Calculated properties

formula  symmetry  system  theory  remark  result
Rh8Sn  I4/mmm, #139  (001) slab, 5.8 Å thick  HSEsol  doubtful: it includes the strain energy of another functional's geometry  surface energy 2.55 J/m2
PbBiPO5  P-1, #2  -  MACE-MPA-0 (machine-learned potential)  -  formation energy -1.97 eV/atom
IrAsTe  Pca2_1, #29  (010) slab, 12.3 Å thick  r2SCAN meta-GGA  -  electron affinity 4.44 eV
TlTaF6  R-3m, #166  -  DFT (PBEsol)  -  hole mass (harmonic mean over directions) 1.359 m_e; shear modulus (Hill average) 6.74 GPa; Young's modulus (Hill average) 17.97 GPa; elastic constant C11 33.72 GPa; elastic constant C12 17.61 GPa
VWGeSi3  P4mm, #99  (110) slab, 4.5 Å thick  DFT-LDA  doubtful: it includes the strain energy of another functional's geometry  surface energy 2.22 J/m2
LaPd2Ga  P6_3/mmc, #194  (10-10) slab, 11.4 Å thick  HSE06 hybrid DFT  -  work function 3.33 eV
ZrSe3  P2_1/m, #11  point defect Mo_Zr, sublattice concentration 1/12  DD-RSH-CAM  doubtful: a hybrid seldom loses a moment, so this one has probably kept a false state from its start  net spin moment of the cell 0.000 μB; largest spin moment on one atom 1.025 μB
LaZnPO  P4/nmm, #129  (101) slab, 7.3 Å thick  DFT (PBEsol)  -  ionization energy 2.92 eV
Ca2BN2F  Pnma  Ni substituting for B, 1 in 8  M05-2X  -  theoretical widest gap near the Fermi level 4.257 eV; theoretical gap between filled and empty levels 4.257 eV; net spin moment of the cell 1 μB; largest spin moment on one atom 1.350 μB
LaAg2Zn2  -  (100) slab, about 8 Å thick, orientation given in the ordered crystal's axes, with gold in place of the outermost silver  DFT (PBEsol)  -  density of states within about 0.2 eV of the Fermi level 0.615 states/eV per atom
In3Ga2AsSb4  Cm, #8  (010) slab, 8.9 Å thick  r2SCAN meta-GGA  -  surface energy 0.49 J/m2
KAuCl2  C2/m, #12  (100) slab, 12.2 Å thick  WC  -  ionization energy 6.29 eV
Bi2InSb3Te9  P3m1  -  HSE06+D3(BJ)  -  theoretical widest gap near the Fermi level 0.434 eV; theoretical gap between filled and empty levels 0.434 eV
TiWNi2Si2  P2_1/m, #11  (100) slab, 12.1 Å thick  OFR2  doubtful: it includes the strain energy of another functional's geometry  surface energy 2.79 J/m2
MnAuZn2  I-4m2, #119  point defect Vac_Au^{0}, 32-atom supercell, referenced to the pure elements  PET-OMat-S (machine-learned potential)  -  formation energy 1.49 eV
ordered In0.125Ga0.875Sb  Fmm2, #42  point defect Al_Ga (site 3 of 3), 7.14% Al doping  TPSSh  doubtful: differences from other cells or methods may come from unequal k-meshes, smearings or other settings  theoretical widest gap near the Fermi level 0.549 eV; theoretical gap between filled and empty levels 0.549 eV
Sc2Zn  I4/mmm  (100) surface, 9.8 Å film  HISS  -  density of states within about 0.2 eV of the Fermi level 0.678 states/eV per atom
Pd6SnSb2  P-62m, #189  point defect Vac_Pd^{0} (12-fold site), 27 atoms/cell  DFT-LDA  -  density of states within about 0.4 eV of the Fermi level 0.391 states/eV per atom
ZrTi2Ru3  P4/mmm, #123  -  GAM  doubtful: it includes the strain energy of another functional's geometry  formation energy -0.63 eV/atom
Mg4Pt2AgPd5  C2/m, #12  -  r2SCAN meta-GGA  -  formation energy -0.55 eV/atom
Zr2CoPt3Si4  P-4m2, #115  point defect Vac_Zr^{0}, 40-atom supercell, referenced to the pure elements  r2SCAN meta-GGA  doubtful: it includes the strain energy of another functional's geometry  formation energy 3.88 eV
Sr4TaTi3O12  Im-3m, #229  point defect Vac_Sr^{0}, 40-atom supercell, referenced to the pure elements  DFT (PBEsol)  -  formation energy 3.84 eV
PdAu2Sn2Sb2  C2/m, #12  (110) slab, 11.8 Å thick  AM05  -  work function 4.27 eV
GeAs2Te4  R-3m, #166  2D sheet, number of layers: 1  rVV10  -  hole mass (harmonic mean over directions) 0.228 m_e